V4IrNi3 in #166 by MACE-MPA-0 (machine-learned potential) (remark: without LO-TO splitting) => highest zone-center phonon 251 cm⁻¹
KLiZnTe2 in I-4m2 by LDA (remark: without LO-TO splitting) => highest zone-center phonon 370 cm⁻¹
In4AlPSb4 in #160 by PET-OMAD-S (machine-learned potential) (remark: without LO-TO splitting) => highest zone-center phonon 404 cm⁻¹
Gd6GeTe3Se2 in #12 by MACE-MPA-0 (machine-learned potential) (remark: not the ground state; without LO-TO splitting) => highest zone-center phonon 173 cm⁻¹
IrSbTe in #31 by PBEsol (remark: without LO-TO splitting) => highest zone-center phonon 225 cm⁻¹
AgCu5 in #10 by PBEsol (remark: without LO-TO splitting) => highest zone-center phonon 261 cm⁻¹
Fr4MgP2 in #166 by PBEsol (remark: without LO-TO splitting) => highest zone-center phonon 460 cm⁻¹
ScTaO4 in #65, [010] axis strained uniaxially by +2% by PBEsol (remark: without LO-TO splitting) => highest zone-center phonon 805 cm⁻¹
KSnH in #11 by PBEsol (remark: without LO-TO splitting) => highest zone-center phonon 1456 cm⁻¹
Fr2KAlCl6 in #225 by PBEsol (remark: without LO-TO splitting) => highest zone-center phonon 342 cm⁻¹
CaCu4Sb2 in P42/mnm by PET-MAD-S 1.6 (machine-learned potential) (remark: without LO-TO splitting) => highest zone-center phonon 211 cm⁻¹
Mn2CuGa in #123 by PET-OMat-S (machine-learned potential) (remark: without LO-TO splitting) => highest zone-center phonon 271 cm⁻¹